Calculated properties

Task: estimate the PBEsol ΔSCF on HSE06 geometries result for an added Se atom (bonded to 2 Si at 2.27 to 2.29 Å and 1 Al at 2.38 Å; 1.4 Å into the amorphous Si3N4 from the interface at the metal face (0001) of Al0.25Ga0.75N) at an N dangling bond (backed by two Si and one Al) with Se in place of the N (charge 0; 1.4 Å into the amorphous Si3N4 from the interface at the metal face (0001) of Al0.25Ga0.75N) in a stack of Si<sub>3</sub>N<sub>4</sub> on the polar planes of Al<sub>0.25</sub>Ga<sub>0.75</sub>N (remark: atoms' shifts narrowly missed their lab check; one small model of the interface).
Answer: E<sub>B</sub>(Se 3d, solid, from Al<sub>0.25</sub>Ga<sub>0.75</sub>N VBM) − E<sub>B</sub>(Se 3d, H<sub>2</sub>Se gas, from E<sub>vac</sub>) -9.20 eV